DFT results

In2S3 (001) deposited on AgScSe2 (10-14) | r2SCAN+rVV10 with HSE06 band edges | valence band lineup (In2S3 measured from AgScSe2) -1.42 eV | conduction band lineup (In2S3 measured from AgScSe2) -0.835 eV
Pt2Te3 (0001)/Bi2Se3 (0001) | r2SCAN+rVV10 with HSE06 band edges (remark: this method failed a lab check: a barrier's change between two metals on one substrate) | p-type Schottky barrier 0.932 eV
monoclinic Co4Al5Si in C2/m | r2SCAN meta-GGA | E_f -0.38 eV per atom
film of ZnV2O6 (001) on ThSe2 (100) | r2SCAN+rVV10 | interfacial work of separation 1.01 J/m^2 | smallest cross-interface atomic separation 2.20 Å | dipole-induced potential shift at the interface 0.511 eV
Fm-3m TiC(100) on Pbcn Rh2S3(100) | r2SCAN+rVV10 with HSE06 band edges (remark: this method failed a lab check: a barrier's change between two metals on one substrate) | n-type Schottky barrier 0.374 eV | p-type Schottky barrier 0.771 eV
AgIn5Se8 (001) deposited on RbMnF3 (100) | r2SCAN+rVV10 with HSE06 band edges | valence band lineup (AgIn5Se8 measured from RbMnF3) 0.0197 eV | conduction band lineup (AgIn5Se8 measured from RbMnF3) -4.28 eV
film of RuAl (100) on Y2Si2O7 (010) | r2SCAN+rVV10 | smallest cross-interface atomic separation 2.07 Å | dipole-induced potential shift at the interface 1.95 eV
P212121 Rb2S5(001) on Cmce P(010) | r2SCAN+rVV10 with HSE06 band edges | valence band lineup (Rb2S5 measured from P) -0.793 eV | conduction band lineup (Rb2S5 measured from P) 1.57 eV
film of IrGe (011) on PbSe (110) | r2SCAN+rVV10 (remark: this method failed a lab check: work of separation) | interfacial work of separation 1.05 J/m^2
CrAu4 in I4/m | r2SCAN meta-GGA | compression modulus 144 GPa
P63/mmc K3As(10-10) on I-42d CuGaS2(101) | r2SCAN+rVV10 | interfacial work of separation 0.974 J/m^2 | smallest cross-interface atomic separation 2.34 Å | dipole-induced potential shift at the interface -2.12 eV
Fm-3m Pd(100) on Fm-3m NaCl(100) | r2SCAN+rVV10 with HSE06 band edges (remark: this method failed a lab check: a barrier's change between two metals on one substrate) | n-type Schottky barrier 2.47 eV | p-type Schottky barrier 4.21 eV